According to r2SCAN, WMo$_3$ in Fm$\bar{3}$m, No. 225 has an rms Fermi velocity of 8.06 10⁵ m/s, a Drude plasma frequency for E ∥ a of 7.37 eV, an ω$_p$ (E ∥ b) of 7.37 eV and a plasma frequency for light polarized along c of 7.37 eV.
According to r2SCAN, B19 WIr has an rms Fermi velocity of 6.46 10⁵ m/s, a Drude plasma frequency for E ∥ a of 6.46 eV, an ω$_p$ (E ∥ b) of 7.01 eV and a plasma frequency for light polarized along c of 6.26 eV.
At the r2SCAN level, KPb$_4$Se$_5$ in I4/m, No. 87 shows an rms Fermi velocity of 3.18 10⁵ m/s.
According to r2SCAN, MgAuIn in F$\bar{4}$3m, No. 216 has an rms Fermi velocity of 11.49 10⁵ m/s, a Drude plasma frequency for E ∥ a of 7.66 eV, an ω$_p$ (E ∥ b) of 7.66 eV and a plasma frequency for light polarized along c of 7.66 eV.
At the r2SCAN level, Hf$_3$N in R$\bar{3}$c, No. 167 shows an rms Fermi velocity of 3.00 10⁵ m/s, a Drude plasma frequency for E ∥ a of 2.57 eV, an ω$_p$ (E ∥ b) of 2.57 eV and a plasma frequency for light polarized along c of 3.66 eV.
According to r2SCAN, Ca$_3$Au in Pnma, No. 62 has an rms Fermi velocity of 3.49 10⁵ m/s.
According to r2SCAN, Ta$_2$AuAl$_3$ in P6$_3$/mmc, No. 194 has an rms Fermi velocity of 4.57 10⁵ m/s, a Drude plasma frequency for E ∥ a of 2.18 eV, an ω$_p$ (E ∥ b) of 2.18 eV and a plasma frequency for light polarized along c of 3.46 eV.
At the r2SCAN level, D022 HfGa3 in I4/mmm shows an rms Fermi velocity of 9.05 10⁵ m/s, a Drude plasma frequency for E ∥ a of 5.71 eV, an ω$_p$ (E ∥ b) of 5.71 eV and a plasma frequency for light polarized along c of 5.12 eV.
According to r2SCAN, Zr3InN in Pm-3m has an rms Fermi velocity of 2.12 10⁵ m/s, a Drude plasma frequency for E ∥ a of 2.24 eV, an ω$_p$ (E ∥ b) of 2.24 eV and a plasma frequency for light polarized along c of 2.24 eV.
At the r2SCAN level, Zr$_2$Ir$_2$In in P4/mbm, No. 127 shows an rms Fermi velocity of 5.08 10⁵ m/s, a Drude plasma frequency for E ∥ a of 4.33 eV, an ω$_p$ (E ∥ b) of 4.33 eV and a plasma frequency for light polarized along c of 4.11 eV.
According to r2SCAN, ZnSc4N3 in P63/mmc has an rms Fermi velocity of 3.33 10⁵ m/s, a Drude plasma frequency for E ∥ a of 3.51 eV, an ω$_p$ (E ∥ b) of 3.51 eV and a plasma frequency for light polarized along c of 1.30 eV.
At the r2SCAN level, L12 NbRu$_3$ in Pm$\bar{3}$m, No. 221 shows an rms Fermi velocity of 5.77 10⁵ m/s, a Drude plasma frequency for E ∥ a of 7.86 eV, an ω$_p$ (E ∥ b) of 7.86 eV and a plasma frequency for light polarized along c of 7.86 eV.
According to r2SCAN, LiMgZr in P4/nmm, No. 129 has an rms Fermi velocity of 4.91 10⁵ m/s, a Drude plasma frequency for E ∥ a of 4.22 eV, an ω$_p$ (E ∥ b) of 4.22 eV and a plasma frequency for light polarized along c of 2.78 eV.
At the r2SCAN level, cubic SrNbO$_3$ shows an rms Fermi velocity of 7.00 10⁵ m/s, a Drude plasma frequency for E ∥ a of 4.83 eV, an ω$_p$ (E ∥ b) of 4.83 eV and a plasma frequency for light polarized along c of 4.83 eV.
At the r2SCAN level, CaYAl4 in F-43m shows an rms Fermi velocity of 5.39 10⁵ m/s, a Drude plasma frequency for E ∥ a of 4.33 eV, an ω$_p$ (E ∥ b) of 4.33 eV and a plasma frequency for light polarized along c of 4.33 eV.
At the r2SCAN level, CaAl2Ge2 in P-3m1 shows an rms Fermi velocity of 3.48 10⁵ m/s, a Drude plasma frequency for E ∥ a of 1.03 eV, an ω$_p$ (E ∥ b) of 1.03 eV and a plasma frequency for light polarized along c of 0.56 eV.
According to r2SCAN, BiSb$_2$Te$_4$ in R$\bar{3}$m, No. 166 has an rms Fermi velocity of 7.70 10⁵ m/s, a Drude plasma frequency for E ∥ a of 5.44 eV, an ω$_p$ (E ∥ b) of 5.44 eV, a plasma frequency for light polarized along c of 3.66 eV and an average in-plane plasma frequency (r2SCAN) of 5.44 eV.
At the r2SCAN level, Ta$_2$CN in P4/mmm, No. 123 shows an rms Fermi velocity of 10.08 10⁵ m/s.
At the r2SCAN level, Ti$_5$P$_3$ in Pnma, No. 62 shows an rms Fermi velocity of 1.88 10⁵ m/s, a Drude plasma frequency for E ∥ a of 1.66 eV, an ω$_p$ (E ∥ b) of 1.98 eV and a plasma frequency for light polarized along c of 1.93 eV.
According to r2SCAN, Zr$_3$SiN in Cmcm, No. 63 has an rms Fermi velocity of 3.95 10⁵ m/s, a Drude plasma frequency for E ∥ a of 4.37 eV, an ω$_p$ (E ∥ b) of 2.18 eV and a plasma frequency for light polarized along c of 2.77 eV.
At the r2SCAN level, Hf$_4$BN$_3$ in Pm$\bar{3}$m, No. 221 shows an rms Fermi velocity of 7.67 10⁵ m/s, a Drude plasma frequency for E ∥ a of 5.73 eV, an ω$_p$ (E ∥ b) of 5.73 eV and a plasma frequency for light polarized along c of 5.73 eV.
According to r2SCAN, Lu5Se4 in R-3m has an rms Fermi velocity of 4.29 10⁵ m/s, a Drude plasma frequency for E ∥ a of 3.23 eV, an ω$_p$ (E ∥ b) of 3.23 eV and a plasma frequency for light polarized along c of 2.76 eV.
According to r2SCAN, TaAl in P4/mmm, No. 123 has an rms Fermi velocity of 7.28 10⁵ m/s, a Drude plasma frequency for E ∥ a of 4.92 eV, an ω$_p$ (E ∥ b) of 4.92 eV and a plasma frequency for light polarized along c of 6.68 eV.
At the r2SCAN level, YZrSn in I4/mmm shows an rms Fermi velocity of 3.81 10⁵ m/s, a Drude plasma frequency for E ∥ a of 3.01 eV, an ω$_p$ (E ∥ b) of 3.01 eV and a plasma frequency for light polarized along c of 2.37 eV.